Simulation summary

Calculations on SiH2OC(CF3)(CHC(CF3)(O)) on Ru(0001) with rev-vdW-DF2 yield a shortest bond from adsorbate O to surface Ru of 2.03 Å, a shortest bond from adsorbate C to surface Ru of 2.16 Å, a shortest bond from adsorbate H to surface Ru of 1.70 Å, a shortest bond from adsorbate Si to surface Ru of 2.37 Å, a longest O-C bond length within the adsorbate of 1.40 Å and a longest C-C bond length within the adsorbate of 1.53 Å. Calculations on one Mg atom on a free-standing h-BN sheet, one layer thick, with a 21.8° grain boundary built from 5-7 dislocation cores with N-N bonds with r2SCAN+rVV10 (remark: this method missed its lab check) yield a binding energy (at its deepest site, against the free atom, positive if bound) of 0.51 eV, an energy relative to bulk Mg (at its deepest site) of 1.30 eV and an energy relative to an adatom on the pristine sheet (at its deepest site) of -0.37 eV. With PBE0-D3(BJ), we obtain for the gas-phase reaction AuMe(NH3) → AuMe + NH3 (remark: this method missed its lab check) a bond dissociation enthalpy at 298 K of 122.4 kJ/mol and a reaction entropy at 298 K and 1 bar of 135 J/(mol K). Calculations on a surface Si atom (bonded to 3 O, and to C of the adsorbate; 1.4 Å below the adsorbate-free surface's top heavy atom) beside reacted GaMe3 (split into C2H6Ga (on O) and CH3 (on Si)) on SiO2 (amorphous, dried, strained and exposed Si, free OH: 1.4/nm²) (adsorbed at a surface density of 0.69 × 10¹⁴ per cm²) with PBEsol ΔSCF on r2SCAN+rVV10 geometries (remark: its lab check passed, but had no case like this; one small patch, and a learned potential made the glass; the surface is metastable, as it has a lower form; other products may be lower) yield a core-level Si 2p3/2 binding energy (from the vacuum level of the adsorbate-free surface, calibrated to one measured line) of 108.10 eV and a core-level Si 2p3/2 binding-energy shift (relative to the substrate's own line) of -0.47 eV. Calculations on O vacancy with added N near the amorphous SiO2/amorphous InGaZnO4 interface (2.2 angstroms inside the InGaZnO4 (amorphous) from interface 1) with HSE06 (remark: one site in one model) yield a net spin moment (charge state +2) of 1 μB, a length of the N atom's shortest bond, to O (charge state +2) of 1.336 Å, an intrinsic atomic orbital (IAO) charge of the N atom (charge state +2) of -0.47 e and a largest Hirshfeld spin of one atom, on N (charge state +2) of 0.60 μB. With DLPNO-CCSD(T)/CBS//B3LYP-D4 plus ωB97M-V/SMD solvation, we obtain for the aqueous cleavage of the Si-O bond of Si(OSiH3)3-OH (a cluster model of SiO2) by HF with H3O⁺ (3 further explicit waters, etchant at 1 mol/L, its parts already together, associative path) (remark: this method missed its lab check; in ωB97M-V/SMD it lies below a neighboring minimum, so is no barrier from that side) a Gibbs energy of the second transition state relative to the separated reactants (H transfer, 25 °C) of 49.6 kJ/mol. With LAK on r2SCAN geometries, we obtain for a Ga atom (bonded to 4 O at 1.83 to 1.85 Å) in amorphous Ga2O3 (defect-free, quenched sample 4) (remark: such values missed their lab check; a learned potential made the glass) a quadrupole coupling C_Q of ⁷¹Ga of 8.7 MHz. Calculations on the etch step (*C)3SiH + HCl(g) → (*C)3SiCl + H2(g) (HCl replacing H) on 4H-SiC(0001), with one H on each top Si atom (0.98 nm² cell) with RPBE//r2SCAN+rVV10 (remark: r2SCAN+rVV10 missed its lab check on barriers; on the hexagonally stacked one of this polytype's two terraces) yield an activation barrier (from the adsorbed state) of 1.96 eV, a transition-state energy (relative to the separated reactants) of 1.99 eV, a reverse barrier (from the adsorbed products) of 2.60 eV and an overall barrier (largest rise from any state to a later one, desorption included) of 1.99 eV. With r2SCAN ΔSCF on r2SCAN+rVV10 geometries, we obtain for a surface Ti atom (bonded to 10 Si; 2.2 Å below the surface's top heavy atom; one of 4 alike) of clean C54 TiSi2(001) surface (remark: its lab check passed, but had no case like this; the thin slab distorts; the surface is metastable, as it has a lower form; its calibration, in a metal, may not carry over) a core-level Ti 2p3/2 binding energy (from the Fermi level, calibrated to one measured line) of 453.35 eV. With ωB97M-V//PBE0-D3(BJ), we obtain for the gas-phase reaction Hf(OMe)3(OiPr) → HfH(OMe)3 + Me2CO (remark: not checked against measurements; the saddle lies below the separated products) an activation enthalpy at 298 K (one step) of 176.6 kJ/mol, a Gibbs energy of activation at 298 K and 1 bar (one step) of 181 kJ/mol, a Gibbs energy of activation at 500 K and 1 bar (one step) of 181 kJ/mol and a Gibbs energy of activation at 700 K and 1 bar (one step) of 181 kJ/mol. With rev-vdW-DF2, we obtain for one Li atom on free-standing monolayer 1H-TaS2 with O in place of one S of the upper face (remark: not checked against measurements) a barrier to pass through the sheet from where it lands (from above) of 3.92 eV and a barrier to pass through the sheet from where it lands (from below) of 3.81 eV. With ωB97M-V//ωB97X-D3(BJ), we obtain for gaseous SnCl4(NHMe2) (name: tetrachloro(dimethylamine)tin) a change in the cation's energy on relaxing from the neutral's geometry (the cation is in loosely held pieces) of -2.00 eV and a change in the anion's energy on relaxing from the neutral's geometry of -1.24 eV.